ilmenite-type MnNiO₃, silicon at the nickel position (Si_Ni), 1 out of 8 by GGA-PBEsol -> cell parameter a 4.855 Å, c 13.29 Å, mean distance between the dopant and its 6 nearest neighbours 1.828 Å, relative change in volume per atom 0.189 %
KCaCO₃F (P6̄m2, #187), neutral potassium vacancy (V_K), simulation box of 28 atoms by GGA-PBE (remark: doubtful: the moment doesn't fit the electron count, so bands are partly filled on this k-mesh) -> theoretical largest spacing between adjacent energy levels near the Fermi level 4.786 eV, theoretical energy separation between the highest filled and lowest empty states 0.000 eV
molybdenum, (111) facet, 4.5 Å slab by revPBE (remark: doubtful: it includes the strain energy of another functional's geometry) -> surface energy 2.85 J/m2; vs measured: Mo (Im-3m): mean surface energy 2.6 J/m²
NaAlSi (P4/nmm, #129), zinc at the aluminum position (Zn_Al), biaxial ε∥ = +0.75% on (001), doping level 1/8 by GGA-PBEsol -> cell parameter a 4.133 Å, c 7.300 Å, mean distance between the dopant and its 4 nearest neighbours 2.584 Å, relative change in volume per atom 0.387 %
Ca₂HgSn (I4/mmm, #139) by BLYP -> Γ-point frequency of the computational cell's topmost phonon branch 181.7 cm⁻¹
Ta₅NbN₆ (Pm, #6), neutral nitrogen vacancy (V_N) (site 1 of 6), supercell size: 24 atoms, reference: pure elements by GGA-PBEsol -> formation energy E_f 3.53 eV
ordered Sn₀.₅Ge₀.₂₅Si₀.₂₅ (P3m1, #156) by PBE+D3 -> D(E) averaged from about 0.4 eV below to about 0.4 eV above EF 0.149 states/eV per atom
layered LiTiO₂, neutral oxygen vacancy (V_O), simulation box of 28 atoms by GGA-PBEsol -> average outward displacement of the defect's nearest neighbors 0.046 Å, greatest distance moved by any host atom 0.106 Å
CuAl2 (P-3m1), Mn substituting for Cu, 1 in 9 by PW91 -> spin polarization near the Fermi level -21.54 %, total spin moment per cell 2.591 μB, maximum local spin moment 2.608 μB
La₂AgCuSi₂ (P6̄m2, #187), (112̄0) facet, 4.2 Å slab by RPBE (remark: doubtful: it includes the strain energy of another functional's geometry) -> surface energy 1.03 J/m2
ordered Mg₀.₅Cd₀.₅O (P4/mmm, #123) by GGA-PBEsol -> B0 142 GPa
gold, thin film exposing the (311) face, about 9 Å thick, with platinum in place of the outermost gold by r²SCAN -> D(E) averaged from about 0.2 eV below to about 0.2 eV above EF 0.498 states/eV per atom